Simulation summary

formula, space group, system, functional, remark, energy of the cheapest swap of two unlike atoms [eV]
Y2NiSb2, I-42d, elements: metals, r2SCAN+rVV10, another defect is cheaper, 6.87
Sr3Pr4O9, P-3m1, elements: metals, r2SCAN, -, 0.51
SrMg3Rh2, P6/mmm, elements: metals, r2SCAN, -, 0.44
CoAl6, Cmcm, -, r2SCAN, -, 0.86